compound & case & functional & remark & result \\
\hline
InAlP2 (space group P-4m2) with 12.5% of the In atoms replaced by Mg (1.4×10²¹ cm⁻³) & non-SOC calculation, ordered alloy host at its undoped r2SCAN lattice constants, periodic neutral impurity array & LAK on r²SCAN geometries & not checked against measurements & energy of the VBM above the Fermi level for the undoped host at the same hole concentration, assuming rigid bands 0.282 eV; density of states at the Fermi energy for a rigid-band model of the pristine host with equal hole density 9.7e+21 per eV per cm³ \\
Zn-substituted GaAlAs2 (P-4m2, 6.25% of Ga atoms replaced, dopant density 6.8×10²⁰ cm⁻³) & non-SOC calculation, ordered alloy host at its undoped r2SCAN lattice constants, periodic neutral impurity array & HSE06 on r²SCAN geometries & not checked against measurements & Fermi level position below the valence band maximum of the undoped host at the same hole concentration with a jellium background 0.200 eV \\
AlAs (F-43m) with Cd on 3.12% of the Al sites (6.8×10²⁰ cm⁻³) & periodic array of neutral dopants, at the undoped r2SCAN lattice, no spin-orbit coupling & r2SCAN & not checked against measurements & energy of the VBM above the Fermi level for the undoped host at the same hole concentration, assuming rigid bands 0.144 eV; density of states at the Fermi energy for a rigid-band model of the pristine host with equal hole density 7e+21 per eV per cm³ \\
Cd-substituted AlP (F-43m, Al-site dopant fraction 6.25%, dopant concentration 1.5×10²¹ cm⁻³) & regularly spaced neutral dopants, constrained to the pristine r2SCAN cell, no SO coupling & LAK on r²SCAN geometries & not checked against measurements & Fermi level position below the valence band maximum of the undoped host at the same hole concentration with a jellium background 0.205 eV \\